DFT results

Q: What does DFT-PBEsol give for TaTiW2 [P4/mmm] (1 + 1 superlattice)?
A: The reflectivity at 589 nm is 51.88 %, the optical constant n at 193 nm is 1.025 and the extinction coefficient k at 193 nm is 3.087.

Task: estimate the DFT-PBEsol result for Hg3S2Se [Cc].
Answer: reflectivity at 589 nm 33.61 %, optical constant n at 589 nm 3.341, extinction coefficient k at 589 nm 1.134, optical constant n at 193 nm 2.182 and extinction coefficient k at 193 nm 1.292

Q: What does DFT (r2SCAN) give for NiPtZn6 [P4/nmm] (2 + 2 superlattice)?
A: The reflectivity at 589 nm is 55.09 %, the optical constant n at 589 nm is 3.355, the extinction coefficient k at 589 nm is 3.304, the optical constant n at 193 nm is 1.015 and the extinction coefficient k at 193 nm is 1.951.

Q: What does HSE06+BSE give for SnSiO4 [Cmmm]?
A: The reflectivity at 589 nm is 10.34 % and the optical constant n at 589 nm is 1.948.

Task: estimate the r2SCAN+rVV10 result for MnNiSeS [Pmm2] (3 + 3 superlattice).
Answer: reflectivity at 589 nm 39.45 %, optical constant n at 589 nm 2.503, extinction coefficient k at 589 nm 2.065, optical constant n at 193 nm 1.710 and extinction coefficient k at 193 nm 1.391

Q: What does DFT-PBEsol give for LiSePS [Pm] (remark: doubtful)?
A: The reflectivity at 589 nm is 47.09 % and the extinction coefficient k at 589 nm is 2.543.

Task: estimate the DFT (r2SCAN) result for Zn2VSe2S2 [C2] (1 + 1 superlattice).
Answer: reflectivity at 589 nm 22.64 %, optical constant n at 589 nm 2.770, extinction coefficient k at 589 nm 0.331, optical constant n at 193 nm 2.094 and extinction coefficient k at 193 nm 1.075

Q: What does DFT-PBEsol give for Nb2SiB [P63/mmc]?
A: The reflectivity at 589 nm is 48.13 %, the optical constant n at 589 nm is 3.699, the extinction coefficient k at 589 nm is 2.539, the optical constant n at 193 nm is 1.720 and the extinction coefficient k at 193 nm is 2.304.

Task: estimate the DFT (r2SCAN) result for Cu3Sn [P63/mmc].
Answer: reflectivity at 589 nm 62.13 %, optical constant n at 193 nm 1.264 and extinction coefficient k at 193 nm 2.101

Q: What does DFT (r2SCAN) give for WCo4Cu [F-43m] (remark: doubtful: a missing or small moment may come from starting with too little spin, or none)?
A: The reflectivity at 589 nm is 64.90 %, the optical constant n at 589 nm is 3.457 and the optical constant n at 193 nm is 1.128.

Task: estimate the SCAN result for FeRuSi4 [Pmma] (2 + 2 superlattice).
Answer: reflectivity at 589 nm 41.02 %, optical constant n at 589 nm 3.917, extinction coefficient k at 589 nm 1.546, optical constant n at 193 nm 2.752 and extinction coefficient k at 193 nm 2.815

Q: What does r2SCAN-L give for YSe2 [Immm] (remark: doubtful: the cell's symmetry or starting geometry may have kept it from a lower structure)?
A: The reflectivity at 589 nm is 16.92 %, the optical constant n at 589 nm is 2.288 and the extinction coefficient k at 589 nm is 0.452.

Q: What does DFT-PBEsol give for BaCdBiH [P4/nmm]?
A: The reflectivity at 589 nm is 47.55 %, the optical constant n at 589 nm is 4.656, the extinction coefficient k at 589 nm is 1.875, the optical constant n at 193 nm is 0.885 and the extinction coefficient k at 193 nm is 1.639.

Q: What does DFT-PBEsol give for IrGe [P63/mmc]?
A: The reflectivity at 589 nm is 64.31 %, the optical constant n at 589 nm is 2.055, the extinction coefficient k at 589 nm is 3.701, the optical constant n at 193 nm is 2.158 and the extinction coefficient k at 193 nm is 2.732.

Task: estimate the OFR2 result for BaAu2AlGa [P21/m] (2 + 2 superlattice).
Answer: reflectivity at 589 nm 67.84 %, extinction coefficient k at 589 nm 3.946, optical constant n at 193 nm 0.939 and extinction coefficient k at 193 nm 1.695

Task: estimate the rSCAN result for BaAu2Ga2 [P4/nmm].
Answer: reflectivity at 589 nm 66.91 %, optical constant n at 589 nm 2.080, extinction coefficient k at 589 nm 3.957, optical constant n at 193 nm 1.145 and extinction coefficient k at 193 nm 1.902

Task: estimate the EV93 result for InAl2NAsP [Pm] (1 + 1 superlattice).
Answer: reflectivity at 589 nm 26.69 %, optical constant n at 589 nm 3.108, extinction coefficient k at 589 nm 0.287, optical constant n at 193 nm 1.860 and extinction coefficient k at 193 nm 2.345

Q: What does DFT (r2SCAN) give for TiSe2 [Fd-3m]?
A: The reflectivity at 589 nm is 34.33 %, the optical constant n at 589 nm is 2.383, the extinction coefficient k at 589 nm is 1.752, the optical constant n at 193 nm is 0.717 and the extinction coefficient k at 193 nm is 1.497.
When TiSe2 (P-3m1) is measured, the refractive index is 5.92.

Q: What does DFT-PBEsol give for NbMoRu2Co2 [P-6m2] (1 + 1 superlattice)?
A: The reflectivity at 589 nm is 67.65 % and the optical constant n at 193 nm is 0.919.

Q: What does WC give for Hg3ZnS2Te2 [P3m1]?
A: The reflectivity at 589 nm is 32.16 %, the optical constant n at 589 nm is 3.434, the extinction coefficient k at 589 nm is 0.767, the optical constant n at 193 nm is 1.689 and the extinction coefficient k at 193 nm is 1.999.

Q: What does DFT-PBEsol give for BaAu2Al2 [P4/nmm]?
A: The reflectivity at 589 nm is 66.03 %, the extinction coefficient k at 589 nm is 3.735, the optical constant n at 193 nm is 0.998 and the extinction coefficient k at 193 nm is 1.726.

Q: What does DFT-PBEsol give for Fe4Co2SiGe [Pmn21] (2 + 2 superlattice)?
A: The reflectivity at 589 nm is 62.91 %, the optical constant n at 589 nm is 3.114, the extinction coefficient k at 589 nm is 4.081, the optical constant n at 193 nm is 1.950 and the extinction coefficient k at 193 nm is 1.924.

Task: estimate the DFT (r2SCAN) result for AgSb [Pmma] (remark: doubtful).
Answer: reflectivity at 589 nm 75.13 %, optical constant n at 589 nm 2.027 and extinction coefficient k at 589 nm 4.842

Q: What does DFT-PBEsol give for KNaNb2O6 [P4mm] (2 + 2 superlattice)?
A: The reflectivity at 589 nm is 20.72 %, the optical constant n at 589 nm is 2.671, the extinction coefficient k at 589 nm is 0.000, the optical constant n at 193 nm is 1.140 and the extinction coefficient k at 193 nm is 0.511.
In experiments on Na0.5K0.5NbO3 (alloy, Amm2), the refractive index is 2.247 (film, at 670 nm, in the basal plane, 298 K, waveguide refractometry).